First-principles data

Within r2SCAN, Ag2CuIn in Imm2 is found to have a N(E) within ~0.2 eV of E_F of 0.276 states/eV per atom, a mean Fermi speed of 12.90 10⁵ m/s, a direction-averaged Drude plasma frequency of 8.801 eV and a product of resistivity and electron mean free path, averaged over directions of 8.632 10⁻¹⁶ Ω m².
Within r2SCAN, MgZn2O3 in I-4m2 (+2% biaxial strain in the (001) plane) is found to have a strain energy per atom of 2.834 meV per atom and an average in-plane normal stress (+ tensile, − compressive) of 1.820 GPa.
La4Te3SeS2 in Pm was studied in HSE06+D3(BJ) (remark: doubtful), where its effective mass of electrons equals 0.45 m₀.
Within PBEsol, Cd5Ag in P-6m2 is found to have a lowest ω_opt(Γ) (< 0 if imaginary) of 35.27 cm^-1, a basal-plane ρ_e-ph at room temperature of 6.066 uOhm cm, a phonon contribution to the c-axis resistivity at room temperature of 5.881 uOhm cm, an electron-phonon coupling strength λ of 0.246 and a conduction-electron mean free path at room temperature of 24.44 nm.
Within HSE06, Fe6ZnSi in P4/mmm (remark: without LO-TO splitting) is found to have a highest Γ-point phonon frequency of 301 cm^-1.
Within r²SCANh, CaTiIrIn in F-43m is found to have a computed energy band gap of 1.32 eV.
NiSnO3 in R-3 (-1.5% uniaxial strain along [11-20]) was studied in r2SCAN, where its average volume per atom equals 11.0 A^3/atom.
InSiTe3 in P-31m was studied in HSE06+D3(BJ), where its average volume per atom equals 29.0 A^3/atom.
Within DD-r²SCANH, Na2BrCl in Cmmm is found to have a computed min. direct gap of 8.128 eV.
Within PET-OMat-S (machine-learned potential), Li2MgZnN2 in R3m is found to have a lowest ω_opt(Γ) (< 0 if imaginary) of 193.2 cm^-1, an average lattice thermal conductivity at room temperature of 6.876 W/(m K), a basal-plane (⊥ c) lattice thermal conductivity at room temperature of 6.668 W/(m K), a κ_ph ∥ c at room temperature of 7.291 W/(m K) and an isotropic average of the lattice thermal conductivity tensor at room temperature in the absence of isotopic disorder of 7.043 W/(m K).
Within LDA, ZrTe2 in R-3m (at 1.5 GPa) (remark: without LO-TO splitting) is found to have a highest Γ-point phonon frequency of 225 cm^-1.
Within r²SCAN+D3(BJ), TaWS3Te in P3m1 (+2% uniaxial strain along [1-100]) is found to have a unit-cell parameter a of 3.380 Å, a length of lattice vector c of 12.61 Å, a D_calc of 7.929 g/cc, an average nearest-neighbor distance of 2.491 Å, a smallest first-neighbour distance of tantalum of 2.467 Å and a longest Ta bond length in the first coordination shell of 2.490 Å.
Within r2SCAN, CdHgZnSe3 in Imm2 is found to have a D_calc of 6.333 g/cc, an average nearest-neighbor distance of 2.565 Å, a unit-cell parameter a of 4.213 Å, a lattice parameter b of 4.220 Å, a length of lattice vector c of 18.15 Å and a mean Se-site bond distance (CN = 4) of 2.597 Å.
CdI2-type HfSe2 was studied in rev-vdW-DF2, where its lowest ω_opt(Γ) (< 0 if imaginary) equals 94.13 cm^-1, its average lattice thermal conductivity at room temperature equals 8.110 W/(m K), its basal-plane (⊥ c) lattice thermal conductivity at room temperature equals 10.93 W/(m K) and its isotropic average of the lattice thermal conductivity tensor at room temperature in the absence of isotopic disorder equals 8.191 W/(m K).
Within r2SCAN, W3S8O in Cmmm (at 4 GPa) (remark: without LO-TO splitting) is found to have a highest Γ-point phonon frequency of 553 cm^-1.
Within AM05, SnSi4C5 in R3m is found to have a computed min. direct gap of 1.978 eV.